## Cs<sub>2</sub>RbFeF<sub>6</sub> (space group #225), Mn on the Fe site, 1 in 4
DFT (r2SCAN) results
remark: doubtful: it includes the strain energy of another functional's geometry
substitutional energy: -0.80 eV